| crystal | space group | functional | remark | energy relative to the composition-weighted average of Ba₂MgAs₂ and Sr₂MgAs₂ in their Cmc21 forms [meV/atom] |
|---|---|---|---|---|
| ordered Ba₁.₅Sr₀.₅MgAs₂ | Cm | HSE06 | doubtful: it includes the strain energy of another functional's geometry | -7.686 |